| compound | method | equilibrium charge state at midgap [e] |
|---|---|---|
| interstitial Ni inside the layer in free-standing monolayer 2H-MoTe2 | r²SCAN+rVV10 | 0.00 |